We ran DFT-PBEsol on the HfRhNiZn(100) surface in I-4m2, #119 (film thickness 6.0 Å) and found that its electronic density of states near the Fermi level (within about 0.2 eV) is 0.721 states/eV per atom.